DFT results

isolated Bi adatom at the A step of stepped Al(111) (square microfacet) by r2SCAN+rVV10 => distance to the nearest Al atom (at the step's foot) 2.83 Å, magnitude of its Hirshfeld spin moment (at the step's foot) 0.00 μB